Calculated properties

r2SCAN+rVV10 predicts that chalcopyrite CuBSe2 has a cell volume per atom of 16.7 Å^3/atom.